## Hf1 Si7 W4 (Amm2), at 4 GPa
DFT-PBEsol results
mean atomic volume: 14 Å^3/atom

## Cl4 Cr1 Fe1 (Cm), -2.4% biaxial strain in the (001) plane
DFT (LDA) results
mean atomic volume: 19 Å^3/atom